## tetragonal Ni₅ZnGa₄ (P4/mmm, No. 123)
DFT (r2SCAN) results
C_abs/V of a small sphere in water (400–700 nm): 24 μm²/μm³
C_abs/V of a small sphere in water (700–1350 nm): 8.3 μm²/μm³